Crystal, Space group, System, experimental value, Theory, Result
ordered Sn0.5Ge0.5S, Pmc2_1, -, -, rev-vdW-DF2, volume 23 Å³ per atom
WPdGe2, P2_1, -, -, PBE, density 11.43 g/cm³; mean distance to the nearest neighbour 2.564 Å; lattice constant a 5.008 Å; lattice constant b 4.902 Å; lattice constant c 5.161 Å; β of the conventional cell 92.24 °
4H-silicon carbide, P6_3mc, "initially P63mc, polymorph 1", "band gap 3.26 eV (4H, indirect)", PBE+D3(BJ), calculated band gap 2.3 eV
Nb5N6, P6_3/mcm, (10-10)-plane biaxial strain: -0.5%, -, PET-MAD-S 1.6 (machine-learned potential), "energy relative to the unstrained cell 0.850 meV/atom; mean in-plane stress, positive in tension -2.535 GPa"